indium gallium zinc oxide InGaZnO4 [P2/m], vacant In site adjacent to an Al-for-Zn substitution, Ga and Zn ordered in rows, charge -1, spin 1/2, on the In site with 6 O at a mean 2.19 Å, about Cs symmetry, nucleus: In with 6 O at 2.15 to 2.22 Å, 3.83 Å from the atom with the most spin; r²SCAN on HSE06 geometries (remark: the isotropic part lacks core polarization); ¹¹⁵In isotropic hyperfine constant -1.33 MHz; ¹¹⁵In anisotropic HF coupling A_aniso (A∥ = A_iso + 2A_aniso) 0.40 MHz
a-SiO2 with an OH site density of 4.1 sites/nm², bis(2,4-dimethylpentadienyl)ruthenium adsorbed, 1.45 nm² surface unit cell; transition-state theory on ωB97M-V//r²SCAN+rVV10 (remark: not checked against measurements; one patch of a glass that a learned potential made; the slab has a lower form); Arrhenius parameter Ea of molecular desorption at 250 °C 1.26 eV; 150 °C rate constant for desorption as the intact molecule, as log10(k/s⁻¹) 2.9; 250 °C rate constant for desorption as the intact molecule, as log10(k/s⁻¹) 5.8; 350 °C rate constant for desorption as the intact molecule, as log10(k/s⁻¹) 7.8; 450 °C rate constant for desorption as the intact molecule, as log10(k/s⁻¹) 9.1
transition state of the gas-phase reaction MoOF4 + Si(OH)(CH3)(OSiH3)2 → MoO(OSi(CH3)(OSiH3)2)F3 + HF, singlet path; second reactant: a molecular model of a silanol beside a methyl; surface modeled: a low-k organosilicate; ωB97X-V; unsigned imaginary frequency νi 697 cm^-1; overall charge on the first reactant's atoms by Hirshfeld (stockholder) partitioning -0.04 e
H-covered Si(001)-2×1, reaction GaCl3(g) + H* → GaCl2* + HCl(g) (exchange with a surface group; the two bonds swap partners) at a surface Ge atom next to Si, 2.36 nm² cell; transition-state theory on rev-vdW-DF2//r²SCAN+rVV10 (remark: not checked against measurements); log10(k/s⁻¹) from the adsorbed state at 800 °C 8.6; log10(k/s⁻¹) from the adsorbed state at 1000 °C 9.4